Computed values

orthorhombic AgNi2GaF8 (Cmmm), (010) slab, film thickness 10.1 Å / DFT-HSE06 / conduction band minimum below the vacuum level: 4.0 eV
monoclinic BaTa2Se3S3 (Cm) / DFT-HSE06 / cell volume per atom: 28 A^3/atom
trigonal Ba2Ag3In6 (P31m), neutral In-on-Ba antisite defect (In(Ba)), 33 atoms per supercell / DFT-HSE06 / electronic density of states near the Fermi level (within about 0.4 eV): 0.417 states/eV per atom
Sb6SeTe8, neutral missing Te atom (V(Te)) (site 2 of 4) in a sheet, 30-atom supercell, referenced to the pure elements / PET-OMat-S+D3(BJ) (machine-learned potential) / formation energy: 1.3 eV
cubic Li2MgIn (Fm-3m), (110) slab, film thickness 11.7 Å / DFT-r2SCAN / calculated electronic band gap: 0.0 eV
tetragonal MgCdSe2 (I-42d) / DFT-PBEsol / C33: 61.81 GPa / C44: 21.93 GPa / Voigt-Reuss-Hill Poisson ratio ν_VRH: 0.362 / polycrystalline longitudinal sound velocity: 3.923 km s⁻¹ / speed of sound (shear waves, polycrystal): 1.826 km s⁻¹ / Debye temperature ΘD from the average sound velocity: 203.8 K
Zr3Ni8Al (Cm), Sc substituting for Zr (next to 1 Al, 12 Ni and 3 Zr), 1 in 9 / DFT-HSE06 (remark: doubtful: it includes the strain energy of another functional's geometry) / ΔE_sub: -0.2 eV
monoclinic Y4ScSe7 (Cm) / DFT (LDA) / electronic density of states near the Fermi level (within about 0.4 eV): 0.244 states/eV per atom